First-principles data

DFT-HSE06 predicts that orthorhombic calcium gallium sulfide (Cccm) has a calculated band gap of 3.75 eV. As measured, CaGa2S4 (orthorhombic, Fddd) has a band gap of 4.2 eV.
DFT-r2SCAN gives the (10-12) surface of Ti2GaN (P63/mmc) a surface energy of 2.15 J/m2.
r2SCAN+rVV10 with the gap of HSE06, with independent particles predicts that AgBSe2 (Cc) has a highest principal refractive index at 1550 nm of 2.88.
DFT-r2SCAN predicts that the (100) face of tetragonal Ti5MnSb2 (I4/mcm) has a work function of 4.00 eV.